Formula	Space group	System	Method	Remark	Result
ZnMgTeSe	R3m, #160	excess electron self-trapped as a small polaron	r²SCAN+rVV10	no self-trapped carrier was found	trapping energy 0.00 eV
YAG (Al5Y3O12)	-	N_O defect, under the most favorable growth conditions for the defect	r²SCAN with HSE06 band edges	-	formation energy with Fermi level in mid gap 2.13 eV